Computed values

MnCu₃Se₂S₂ (C2, No. 5) was studied in r2SCAN, where its Cu RMS displacement per axis at 298 K equals 0.139 angstrom, its Mn RMS displacement per axis at 298 K equals 0.125 angstrom, its Se RMS displacement per axis at 298 K equals 0.123 angstrom and its S RMS displacement per axis at 298 K equals 0.125 angstrom.
cadmium sulfide (P6₃mc, No. 186) was studied in r2SCAN+rVV10, where its Cd RMS displacement per axis at 298 K equals 0.140 angstrom and its S RMS displacement per axis at 298 K equals 0.126 angstrom.
Within r2SCAN, alpha-quartz BeF2 (P3121) is found to have a Be RMS displacement per axis at 298 K of 0.103 angstrom and a F RMS displacement per axis at 298 K of 0.131 angstrom.
Within r2SCAN+U, Mn₂NbO₇P (Cm, No. 8) is found to have a Mn RMS displacement per axis at 298 K of 0.092 angstrom, a Nb RMS displacement per axis at 298 K of 0.069 angstrom, a P RMS displacement per axis at 298 K of 0.076 angstrom and an O RMS displacement per axis at 298 K of 0.101 angstrom.